Calculated properties

At the HSE06 with spin–orbit coupling level, negative charge carriers (e⁻) in monoclinic AsS2 (#4) shows a peak τ-scaled power factor σS²/τ at 300 K of 7.5 ×10¹⁰ W/(m K² s), a peak τ-scaled power factor σS²/τ at 600 K of 20 ×10¹⁰ W/(m K² s) and a peak τ-scaled power factor σS²/τ at 900 K of 32 ×10¹⁰ W/(m K² s).
According to r²SCAN with spin–orbit coupling, negative charge carriers (e⁻) in rhombohedral scandium gallium oxide (ScGaO3) (#148) has a Seebeck coefficient at 300 K and a carrier concentration of 1e+18 cm⁻³ of -776 uV/K, a Seebeck coefficient at 300 K and a carrier concentration of 1e+19 cm⁻³ of -578 uV/K, a Seebeck coefficient at 300 K and a carrier concentration of 1e+20 cm⁻³ of -381 uV/K and a Seebeck coefficient at 300 K and a carrier concentration of 1e+21 cm⁻³ of -191 uV/K.